We ran HSE06 on Sc2LiGa2 [P4/mbm] and found that its softest optical mode frequency at q = 0 (negative if unstable) is 81.89 cm-1.

When Ca<sub>2</sub>PbI<sub>6</sub> [P-31m, #162] is calculated with vdW-DF3-opt2, the softest optical mode frequency at q = 0 (negative if unstable) is 23.78 cm-1.

We ran MEAM (force field) on Co<sub>4</sub>Fe<sub>3</sub>Ni [P-4m2, #115] and found that its softest optical mode frequency at q = 0 (negative if unstable) is 142.8 cm-1.

We ran SevenNet-0 (machine-learned potential) on K<sub>2</sub>Al<sub>2</sub>O<sub>2</sub>TeS [Pmm2, #25] and found that its softest optical mode frequency at q = 0 (negative if unstable) is 17.62 cm-1.

We ran PET-MAD-S 1.6 (machine-learned potential) on Hf2CTe [P63/mmc] and found that its softest optical mode frequency at q = 0 (negative if unstable) is 62.00 cm-1.

We ran PBEsol on Na<sub>2</sub>BeGeSb<sub>2</sub> [P3m1, #156] and found that its softest optical mode frequency at q = 0 (negative if unstable) is 32.07 cm-1, its lowest photon energy hν with α ≥ 10 μm⁻¹ is 1.452 eV, its optical reflectivity at a wavelength of 589 nm is 48.05 %, its real part of the complex refractive index at 589 nm is 4.255, its imaginary part of the refractive index at 589 nm is 2.269 and its real part of the complex refractive index at 193 nm is 0.733.

We ran PBEsol on Zr<sub>3</sub>Mo<sub>13</sub> [Amm2, #38] and found that its softest optical mode frequency at q = 0 (negative if unstable) is 100.2 cm-1.

When BaMg2Ni3 [P4/mmm] is calculated with HSE06, the softest optical mode frequency at q = 0 (negative if unstable) is 46.37 cm-1.

When Fe<sub>2</sub>CoPd [P-6m2, #187] is calculated with EAM (force field), the softest optical mode frequency at q = 0 (negative if unstable) is 68.80 cm-1.

We ran MACE-MPA-0 (machine-learned potential) on AgCu2VSe4 [P-42m] and found that its softest optical mode frequency at q = 0 (negative if unstable) is 41.99 cm-1.

We ran rVV10 on CH<sub>3</sub>N<sub>3</sub>O<sub>2</sub>Se [P-1, #2] (P = 6 GPa) and found that its softest optical mode frequency at q = 0 (negative if unstable) is 56.23 cm-1.

We ran PBEsol on Y<sub>2</sub>Rh<sub>5</sub>P<sub>2</sub> [P4/mmm, #123] and found that its softest optical mode frequency at q = 0 (negative if unstable) is 101.3 cm-1.

When V<sub>3</sub>Cr<sub>4</sub> [R-3, #148] is calculated with MACE-MPA-0 (machine-learned potential), the softest optical mode frequency at q = 0 (negative if unstable) is 200.6 cm-1.

We ran MACE-MPA-0 (machine-learned potential) on Mn<sub>5</sub>Co<sub>6</sub>Si [Immm, #71] and found that its softest optical mode frequency at q = 0 (negative if unstable) is 114.6 cm-1.

When Ni<sub>2</sub>PdAl [P4/mmm, #123] is calculated with EAM (force field), the softest optical mode frequency at q = 0 (negative if unstable) is 126.9 cm-1.

We ran MACE-MPA-0 (machine-learned potential) on Pb<sub>3</sub>SnO [Pm-3m, #221] and found that its softest optical mode frequency at q = 0 (negative if unstable) is -53.38 cm-1.